First-principles data

Task: estimate the DFT (LDA) result for BaS₆Ta₂ (space group #162) (remark: doubtful).
Answer: mean electronic relative permittivity 9.726 and long-wavelength refractive index (mean over directions) 3.119

Q: What does DFT (r2SCAN) give for S₃Se₂Sn₄Sr (space group #71) (with the lattice vectors of SrPb₄Se₂S₃) (remark: doubtful)?
A: The mean electronic relative permittivity is 16.79 and the long-wavelength refractive index (mean over directions) is 4.098.

Q: What does AK13 give for monoclinic wolframite NbO₄Sc (uniaxial strain ∥ [001]: +2%, transverse dimensions constant)?
A: The mean electronic relative permittivity is 5.047 and the long-wavelength refractive index (mean over directions) is 2.247.

Task: estimate the DFT-PBEsol result for ordered ZnGe₀.₅Si₀.₅Sb₀.₅P₁.₅ (space group #1) (remark: doubtful).
Answer: mean electronic relative permittivity 13.81 and long-wavelength refractive index (mean over directions) 3.717

Task: estimate the DFT (r2SCAN) result for MgCdSe2 (space group Pmmn).
Answer: mean electronic relative permittivity 7.469 and long-wavelength refractive index (mean over directions) 2.733

Task: estimate the DFT-PBEsol result for ordered ZnS₀.₂₅Te₀.₇₅ (space group #121) (remark: doubtful).
Answer: mean electronic relative permittivity 8.483 and long-wavelength refractive index (mean over directions) 2.913

Q: What does DFT-PBEsol give for Cu4Zn2Si2Se5S3 (space group P1) (remark: doubtful)?
A: The mean electronic relative permittivity is 8.773 and the long-wavelength refractive index (mean over directions) is 2.962.

Task: estimate the DFT (r2SCAN) result for F₄Pd (space group #43) (under biaxial strain of +1.6% in the (001) plane) (remark: doubtful).
Answer: mean electronic relative permittivity 4.088 and long-wavelength refractive index (mean over directions) 2.022